The reaction O-H* + AlH3(NMe3) → O-AlH2(NMe3)* + H2 (first ligand exchange) on (101) surface of α-cristobalite SiO2 with 4.9 Q³ silanols per nm² (1.63 nm² cell) was studied in r2SCAN+rVV10, where its Δμ_⊥ per cell after the step vs. the surface before it (positive outward, any gas product removed) equals 0.58 e Å.
Within r2SCAN+rVV10, the etch step (*Ge)(*GeH)GeF2 + HF(g) → (*GeH)GeF3 + *GeH (HF breaking the Ge-Ge back bond; once the site has reacted with 1 HF) on H-terminated Ge(110) (one H per surface Ge atom) (1.36 nm² cell) is found to have a difference in outward supercell dipole between the transition state and the starting surface (TS minus surface) of -0.14 e Å, a net charge on the reacting F atom at the transition state from Hirshfeld population analysis of -0.10 e, a net charge on the reacting H atom at the transition state from Hirshfeld population analysis of 0.07 e and an outward supercell dipole with surface-bound products minus that of the starting surface of -0.37 e Å.